Computed values

Q: What does r2SCAN meta-GGA give for the (001) surface of Hf₃N₄ (Pnma)?
A: The VBM depth below vacuum is 5.4 eV.